First-principles data

## polycrystalline fcc Al interconnect line with 1 nm of nonconducting liner, trench twice as deep as wide, 295 K, diffuse walls, grains as long as the conductor is wide
r²SCAN + a Boltzmann-Landauer line model results
remark: not checked against measurements; some of the line model's inputs missed their lab checks; the comparison may favor copper
R/R_Cu for a Cu reference with 2 nm liner at 10 nm trench width: 0.704
R/R_Cu for a Cu reference with 2 nm liner at 20 nm trench width: 0.981
R/R_Cu for a Cu reference with 2 nm liner at 50 nm trench width: 1.16